## surface reaction CH₃CHCH* → CH₂CHCH* + H* on the Si-terminated PtSi(011) surface (axes b < a < c)
r²SCAN+rVV10//rev-vdW-DF2 results
remark: not checked against measurements
Δ_rE for separately adsorbed species: -0.90 eV

## the reaction CHNH2* → CNH2* + H* on Si-terminated IrSi(011) (axes b < a < c)
r²SCAN+rVV10//rev-vdW-DF2 results
remark: not checked against measurements
Δ_rE for separately adsorbed species: 0.26 eV

## the reaction CHCHC* → CHC* + CH* on Ru(10-11)
RPBE//rev-vdW-DF2 results
remark: not checked against measurements
Δ_rE for separately adsorbed species: -0.63 eV

## amorphous Al2O3 with 7.2 F per nm², etch step *AlF + HCl(g) → *AlF-Cl + H (on 1 O) (HCl splitting its H-Cl bond), at a site with one Al that starts bonded to F at 1.78, O at 1.80, O at 1.88, O at 1.88 and O at 1.88 Å, 1.11 nm² cell
rev-vdW-DF2//r²SCAN+rVV10 results
remark: not checked against measurements; a surface atom is also pulled from its site; one patch of a glass that a learned potential made; one site of one small amorphous model; the surface is metastable, as it has a lower form
energy of reaction (infinitely separated reactants to product): -1.11 eV

## Al(C2H5)Cl2(a) → AlCl2(a) + C2H5(a) at the Al-terminated Al3Ti(110) surface
optB88-vdW//rev-vdW-DF2 results
remark: this method puts whole depositions too far uphill
Δ_rE for separately adsorbed species: 0.34 eV

## surface reaction CCHCHCHCHC* + O* ⟶ CCHCHCCHC* + OH* on the Rh(111) slab
RPBE//rev-vdW-DF2 results
remark: not checked against measurements
Δ_rE for separately adsorbed species: 0.59 eV

## bare Mo(110), reaction C4H7O* + H2 → butanal + H* at a full inhibitor layer of butanal (bound by butanal → C4H7O* + ½ H2; 5.9 per nm²), 1.54 nm² cell
rev-vdW-DF2//r²SCAN+rVV10 results
remark: r2SCAN+rVV10 missed its lab check on layers' densities and losses; the reference surface relaxed to a lower form
adsorbed-product state energy with respect to the isolated reactants: -0.73 eV
ΔE_rxn (separated reactants → separated products): 0.86 eV
energy required to desorb the gaseous product: 1.59 eV

## amorphous Ta3N5, reaction Ta-N + H2O → Ta-OH + H-N of one molecule with one Ta-N bond, at one 2.09 Å bond picked as typical, with the attacked Ta bonded to 5 N, and the leaving N to 4 Ta at angles of 97°, 99° and 148° to the bond
r²SCAN+rVV10 results
remark: this method missed its lab check on reaction energies; a learned potential made the glass; other bonds change too; the search is unsure in glasses with a metal; the attacked bond doesn't fully break
ΔE_r with respect to the isolated gas molecule and the empty glass host (exothermic if < 0): 0.02 eV